{"formula": "PtCuAl₃", "sg": "P3m1", "xc": "PET-OMAD-S (machine-learned potential)", "volume [Å³ per atom]": 15.3}
{"formula": "Ba₂NaRuO₆", "sg": "Fm-3m", "xc": "SevenNet-0 (machine-learned potential)", "volume [Å³ per atom]": 14.6}